Crystal & Symmetry & Case & Theory & Remark & Result \\
\hline
α-GeSe & Pnma & sheet, 1 layer & r2SCAN & doubtful: it includes the strain energy of another functional's geometry & formation energy from the elements -0.13 eV atom⁻¹ \\
LiTi2O4 & Imm2 & (010) surface, 6.0 Å film & PBEsol & - & work function 2.63 eV \\
magnesium zinc oxide (Mg$_{3}$ZnO$_{4}$) & Pm$\bar{3}$m & - & SevenNet-l3i5+D3(BJ) (machine-learned potential) & - & volume per atom 9.5 Å^3/atom \\
magnesium tin oxide (Mg$_{2}$SnO$_{4}$) & Pbam & (010)-oriented surface, 4.9 Å thick film & PBE & doubtful: it includes the strain energy of another functional's geometry & surface energy 1.18 J/m² \\
GaB$_{2}$N$_{3}$(100) & Imm2 & 8.2 Å thick film & PBEsol & - & surface energy 1.75 J/m² \\
W$_{4}$Se$_{7}$S & R3m & sheet, 1 ML & LDA & doubtful & valence band maximum below the vacuum level 5.52 eV \\
cobalt phosphide (CoP$_{2}$) & P2$_{1}$/c & (001)-oriented surface, 10.2 Å thick film & PET-OMat-S (machine-learned potential) & - & surface energy 1.01 J/m² \\
As2S2Te & I41md & - & PBEsol+D3 & doubtful: it relaxed to a cell whose proportions differ from the given one's by over 8% & formation energy from the elements -0.01 eV atom⁻¹ \\
Hf3TiC2N2 & R3m & neutral Hf vacancy (site 1 of 3), 32-atom cell, from the pure elements & SevenNet-l3i5 (machine-learned potential) & - & ΔE$_{f}$ 5.53 eV \\
FeCoNi & Imm2 & (100) surface, 4.9 Å film & PBE & - & surface energy 2.29 J/m² \\
Ga$_{3}$Al$_{3}$N$_{5}$P & P3m1 & neutral native Al interstitial, 36-atom supercell & SCAN & - & electronic DOS in a window of about ±0.4 eV centered on the Fermi energy 0.084 states/eV per atom \\
indium gallium arsenide (In$_{2}$Ga$_{3}$As$_{5}$) & R3m & (11$\bar{2}$0)-oriented surface, 8.4 Å thick film & SevenNet-l3i5 (machine-learned potential) & - & surface energy 0.45 J/m² \\